{"compound": "NiZnGe6N6", "space_group": "Fm-3m", "method": "HSE", "conduction-band effective mass [m_0]": 0.45}
{"compound": "CuCdAlSe3", "space_group": "Cm", "system": "in the CuCdAlS3 lattice", "method": "GGA-PBEsol", "conduction-band effective mass [m_0]": 0.12}
{"compound": "Cs2Ag2HfS4", "space_group": "C222", "system": "on the lattice of Cs2Na2HfS4", "method": "GGA-PBEsol", "conduction-band effective mass [m_0]": 0.36}
{"compound": "InS", "space_group": "Pnnm", "system": "-1.5% strain applied along the [100] axis", "lab value": "unstrained InS (orthorhombic, Pnnm): electron mass 0.4 m_e", "method": "GGA-PBEsol", "remark": "doubtful: it relaxed to a cell whose proportions differ from the given one's by over 8%", "conduction-band effective mass [m_0]": 0.23}
{"compound": "Tl2TeO4", "space_group": "I4/mmm", "method": "HSE12", "conduction-band effective mass [m_0]": 0.70}
{"compound": "BaIn2O4", "space_group": "P2_1/m", "system": "(100) plane strained biaxially by -0.8%", "method": "r²SCAN", "conduction-band effective mass [m_0]": 0.34}
{"compound": "tetragonal LiYO2", "space_group": "I4_1/amd", "method": "r²SCAN", "conduction-band effective mass [m_0]": 0.50}
{"compound": "ordered CdHf0.5Ti0.5O3", "space_group": "R3", "system": "-1.5% strain applied along the [0001] axis", "method": "r²SCAN", "conduction-band effective mass [m_0]": 1.08}
{"compound": "KLaO2", "space_group": "P6_3/mmc", "method": "r²SCAN", "conduction-band effective mass [m_0]": 0.98}
{"compound": "ordered Cd0.25Zn0.75O", "space_group": "R-3m", "method": "GGA-PBEsol", "remark": "doubtful: the gap is so narrow that the bands may be inverted", "conduction-band effective mass [m_0]": 0.15}
{"compound": "C12H12S4", "space_group": "P2_1/c", "system": "at 4 GPa", "method": "optB88-vdW", "conduction-band effective mass [m_0]": 5.62}
{"compound": "C7H6N4Te3", "space_group": "P-1", "method": "rVV10", "conduction-band effective mass [m_0]": 0.99}
{"compound": "NaCaLuH6", "space_group": "P-6", "method": "r²SCAN", "conduction-band effective mass [m_0]": 1.04}
{"compound": "Rb2Na2Au2SbP", "space_group": "Pm", "method": "GGA-PBEsol", "conduction-band effective mass [m_0]": 0.17}
{"compound": "CuGaSTe", "space_group": "Cc", "method": "GGA-PBEsol", "conduction-band effective mass [m_0]": 0.08}
{"compound": "LiZrIrSn", "space_group": "F-43m", "method": "GGA-PBEsol", "conduction-band effective mass [m_0]": 0.54}